Simulation summary

Mg4GeS6 [Cc]
functional: r2SCAN meta-GGA
energy separation between the two highest valence bands: 0.00 eV

Ga5O7(OH) [P6_3mc]
functional: r2SCAN meta-GGA
energy separation between the two highest valence bands: 0.00 eV